According to DFT-LDA, Ta2CrCo [P4/mmm] has a density of states within about 0.4 eV of the Fermi level of 0.938 states/eV per atom.
According to HSE06 hybrid DFT, SnSi3C [R3m] has a density of states within about 0.4 eV of the Fermi level of 0.111 states/eV per atom.
At the HSE03 level, Cr(Si) in CaF2-type cobalt disilicide (1 in every 16 substituted) shows a density of states within about 0.4 eV of the Fermi level of 0.294 states/eV per atom.
At the MS-PBEl level, Sb substituting for Ge (8-fold site) in Ca5Ge3 [I4/mcm] (1 in 12) shows a density of states within about 0.4 eV of the Fermi level of 0.306 states/eV per atom.
According to MS-PBEl, intermetallic Mg2RhAl3 [No. 166] has a density of states within about 0.4 eV of the Fermi level of 0.346 states/eV per atom.
According to r2SCAN meta-GGA, neutral V(Pd) (next to 3 Al, 1 In and 9 Pd) in intermetallic Pd8InAl2 [No. 2] (33-atom supercell) has a density of states within about 0.4 eV of the Fermi level of 0.367 states/eV per atom.
At the r2SCAN meta-GGA level, Ag(Ni) (6-fold site) in intermetallic La3Ni7Cu2 [No. 12] (1 in every 21 substituted) shows a density of states within about 0.4 eV of the Fermi level of 0.636 states/eV per atom.
At the r2SCAN+SOC level, intermetallic NbMoAl2 [No. 99] shows a density of states within about 0.4 eV of the Fermi level of 0.650 states/eV per atom and an energy of mixing from MoAl and NbAl in the P4/nmm structure of -1.419 meV/atom.
According to r2SCAN+SOC, a neutral Mo-on-W antisite (site 3 of 3) in TaW5Mo4 [P4/mmm] (40-atom cell) has a density of states within about 0.4 eV of the Fermi level of 0.465 states/eV per atom.
At the TM level, neutral Li(i) in niobium tin sulfide NbSn2S6 [No. 148] (36-atom supercell) shows a density of states within about 0.4 eV of the Fermi level of 0.247 states/eV per atom.
At the OFR2 level, Ca2Co2BC [Imma] shows a density of states within about 0.4 eV of the Fermi level of 0.490 states/eV per atom.
At the DFT-LDA level, B(C) (next to 6 Ti) in titanium tantalum aluminum carbide Ti3TaAl2C2 [No. 156] (25% B doping) shows a density of states within about 0.4 eV of the Fermi level of 0.484 states/eV per atom.
At the r2SCAN+D3(BJ)+SOC level, Bi(Sb) in A15 V3Sb (1 in every 8 substituted) shows a density of states within about 0.4 eV of the Fermi level of 0.660 states/eV per atom.
At the r2SCAN meta-GGA level, intermetallic Ir14PtAl3 [No. 65] (middle impurity pair) shows a density of states within about 0.4 eV of the Fermi level of 0.814 states/eV per atom and an interaction energy of the pair (negative for attraction) of -0.020 eV.
According to DFT (PBEsol), intermetallic WPd12In3 [No. 123] has a density of states within about 0.4 eV of the Fermi level of 0.537 states/eV per atom.
At the HISS level, Cd(In) (6-fold site) in indium sulfide In3S4 [No. 141] (1 in every 12 substituted) shows a density of states within about 0.4 eV of the Fermi level of 0.245 states/eV per atom.
At the DFT (PBEsol) level, Fe(Ni) in intermetallic Co6PtNi2Al3 [No. 2] (1 in every 4 substituted) shows a density of states within about 0.4 eV of the Fermi level of 1.112 states/eV per atom, a spin polarisation near the Fermi level of -46.60 %, a net spin moment of the cell of 17.75 μB and a largest spin moment on one atom of 2.541 μB.
According to r2SCAN meta-GGA, Si substituting for Mo (6-fold site) in Mo3B2 [P4/mbm] (1 in 18) has a density of states within about 0.4 eV of the Fermi level of 0.470 states/eV per atom.
According to HSE06 hybrid DFT, In(Ag) in intermetallic Ru2NiAg [No. 65] (1 in every 9 substituted) has a density of states within about 0.4 eV of the Fermi level of 0.803 states/eV per atom.
At the DFT (PBEsol) level, intermetallic Rh5Pt2 [No. 139] shows a density of states within about 0.4 eV of the Fermi level of 1.425 states/eV per atom.
At the DFT-LDA level, As(N) in Sc3GeN2 [No. 194] (1 in every 12 substituted) shows a density of states within about 0.4 eV of the Fermi level of 0.219 states/eV per atom.
According to HSE06 hybrid DFT, Cu7Ge [Immm] has a density of states within about 0.4 eV of the Fermi level of 0.209 states/eV per atom.
At the HSE06 hybrid DFT level, the gold copper aluminum sulfide AuCu2AlS4 [No. 121] shows a density of states within about 0.4 eV of the Fermi level of 0.459 states/eV per atom.
At the DFT (PBEsol) level, neutral V(Si) (site 7 of 8) in platinum nickel silicide Pt5Ni3Si8 [No. 6] (32-atom supercell) shows a density of states within about 0.4 eV of the Fermi level of 0.267 states/eV per atom.